DFT results

[r²SCAN] CZr in Fm-3m, interstitial In atom (remark: not checked against measurements; it pushes an atom of C off its site): dissolution energy of In, referenced to bulk In = 8.50 eV
[ωB97M-V//r²SCAN+rVV10] (10-14) facet of MnCl2, reaction Mn(THF)* + 2 Cl* → Mn vacancy + MnCl2(THF)(g) at a top Mn atom (originally bonded to 5 Cl), 1.58 nm^2 surface supercell (remark: not checked against measurements): desorption energy (E_des) of the etch product = 3.10 eV
[RPBE] diffusion of the pair of substitutional Ti and a vacancy on Al sites along the coincidence interface of Al3Sc(111) with O-terminated α-quartz SiO2(0001), coincidence-site match of 3:4 surface cells, θ = 30°, SiO2 strain 1.7%, 1.7% (remark: the same calculation in r2SCAN missed its lab check; an idealized interface; not relaxed in its magnetic state; a lower structure may exist): point-defect segregation energy from bulk Al3Sc (negative if exothermic) = -2.25 eV
[r²SCAN on r²SCAN+rVV10 geometries] H_fcc/Ru(0001) at θ_H = 1, O atom (bonded to S, and to Ru of the surface) of intact adsorbed SO2, coverage 0.99 × 10¹⁴ cm⁻² (remark: a bond of the surface opens): ground-state QTAIM charge of O = -1.19 e, atoms-in-molecules (AIM) charge on O with the core vacancy present and its charge counted = -0.77 e, Bader electron gain ΔN of the adsorbate in response to core ionization (overestimates the transferred charge) = 0.76
[RPBE] AlMo3 in Pm-3n, Cr3Si structure, sheared on the (001) plane in the [110] direction, all other stresses zero (remark: not checked against measurements): engineering shear strain at peak shear stress = 31.5 %
[B2GP-PLYP-D3(BJ)//ωB97X-D3(BJ)] the gas-phase dissociative electron attachment e⁻ + V(NtBu)Br3 → VBr3 + NtBu⁻ (remark: not checked against measurements; the double hybrid and the other functionals disagree; an electronic state is unsure): 0 K thermochemical limit for the reaction = 5.28 eV
[r²SCAN on r²SCAN+rVV10 geometries] pristine surface of amorphous Al2O3, surface Al atom (bonded to 3 O, and to Cl of the adsorbate; 0.2 Å below the adsorbate-free surface's top heavy atom) beside intact adsorbed AlCl3, coverage 0.90 × 10¹⁴ cm⁻² (remark: one small patch, and a learned potential made the glass; partly dissociated, with a bond stretched by over 18%; a bond of the surface opens): ground-state QTAIM charge of Al = 2.46 e, atoms-in-molecules (AIM) charge on Al with the core vacancy present and its charge counted = 2.86 e
[r²SCAN+rVV10] a single W adatom at a B step (with a triangular microfacet) of Ag(111) (remark: this method missed its lab check on metal adatoms; the adatom is metastable, as it's lower once it enters or rearranges the surface): adsorption energy at the base of the step, with respect to an isolated atom (negative means binding) = -3.277 eV